First-principles data

## monoclinic GaCl₄ (space group C2/m)
r²SCAN+rVV10 results
energy of formation: -1.13 eV per atom

## hexagonal LaCu₂Ga (space group P6₃/mmc)
r²SCAN results
energy of formation: -0.35 eV per atom

## CoTi2Te4 (space group C2/m)
r²SCAN results
energy of formation: -0.64 eV per atom

## tetragonal AcPa₂NpO₈ (space group I-4m2)
r²SCAN results
energy of formation: -3.86 eV per atom

## orthorhombic Rb₂Al₂Si₃O₁₀ (space group Fdd2)
r²SCAN results
energy of formation: -3.02 eV per atom

## CsAcGeS4 (space group P21/m)
r²SCAN+rVV10 results
energy of formation: -1.58 eV per atom

## monoclinic Li₄ZnReO₆ (space group C2)
r²SCAN results
energy of formation: -1.98 eV per atom

## MnNiRuAl (space group F-43m)
r²SCAN results
energy of formation: -0.48 eV per atom